- Hf2TiSe6 in Immm: MACE-MPA-0 (machine-learned potential) (remark: doubtful: it relaxed to a cell whose proportions differ from the given one's by over 8%) volume 22.2 Å³ per atom
- CoTe (cobalt(II) telluride) in Cmcm: PBE density of states within about 0.4 eV of the Fermi level 0.831 states/eV per atom
- ZrSiN2O in Cc, same cell size and shape as GeSiN2O: PBEsol hole mass (harmonic mean over directions) 1.159 m_e
- Ba2SnTiO6 in Amm2: SevenNet-0 (machine-learned potential) energy of formation -2.69 eV per atom
- NaICl2 in R-3m: PBEsol energy of formation -0.95 eV per atom
- Pd (palladium) in Fm-3m: PBE elastic constant C44 65.78 GPa, Poisson's ratio (Hill average) 0.391, longitudinal speed of sound in a polycrystal 4.374 km/s, transverse speed of sound in a polycrystal 1.849 km/s, elastic Debye temperature 251.1 K [lab value: C44 71.7 GPa (single crystal, 300 K, adiabatic), Poisson's ratio 0.39 (fcc), longitudinal speed of sound 4372 m/s (polycrystal, 293 K), transverse speed of sound 2.005 km/s (cubic, 0 K), Debye temperature 275 K (fcc, 298 K, calorimetric)]
- Mg2Sn (magnesium stannide) in Fm-3m, same cell size and shape as Mg2Pb: PBE lowest optical phonon at the zone centre (negative if imaginary) 168.7 cm⁻¹
- InHgAsS3 in Cc: PW91 (remark: doubtful: it includes the strain energy of another functional's geometry) energy of formation -0.16 eV per atom